First-principles data

According to PBEsol, Sr<sub>4</sub>BaN<sub>2</sub>S<sub>2</sub> in #12 has a computed band gap of 0.8 eV. At the r2SCAN level, Mo<sub>3</sub>Ta<sub>4</sub> in #139 shows a density of states within about 0.2 eV of the Fermi level of 0.842 states/eV per atom, a shear modulus (Hill average) of 55.16 GPa, a Young's modulus (Hill average) of 153.3 GPa, an elastic constant C11 of 354.0 GPa, an elastic constant C12 of 171.6 GPa and an elastic constant C13 of 170.6 GPa. At the r2SCAN level, MgCd3Te4 in Pmm2 (+2.4% shear strain between [001] and [010]) (remark: without LO-TO splitting) shows a top optical phonon of 252 cm⁻¹. According to HSE06, Ca3Y2LuRh6 in Cmmm has a computed band gap of 0.0 eV.